Simulation summary

YPSe4 (P-1); r2SCAN+rVV10; conduction-band effective mass 0.80 m_0
Rb2U2O7 (P21/c); r²SCAN; conduction-band effective mass 6.90 m_0
Al4Y4O11 (Pm); r²SCAN; conduction-band effective mass 2.20 m_0
B2 potassium bromide; r2SCAN+rVV10; conduction-band effective mass 0.34 m_0 [experimental value: KBr (Fm-3m): electron mass 0.7 m_e (polaron mass, cyclotron resonance)]
La3CmO7 (Cmcm); r²SCAN; conduction-band effective mass 4.50 m_0
HfBi2CaO6 (R3); r²SCAN; conduction-band effective mass 0.86 m_0
VNaIO6 (P312); r²SCAN; conduction-band effective mass 7.80 m_0
TiNpNaO6 (P-31c); r²SCAN; conduction-band effective mass 41.00 m_0
Cs2LiCr(CN)6 (Fm-3m); r²SCAN; conduction-band effective mass 2.10 m_0
Ni3PtO8B2 (C2/m); r2SCAN+U; conduction-band effective mass 14.00 m_0
Sc3AgCs2F12 (R-3m); r²SCAN; conduction-band effective mass 0.74 m_0
WVCu6Se8 (F-43m); r²SCAN; conduction-band effective mass 2.90 m_0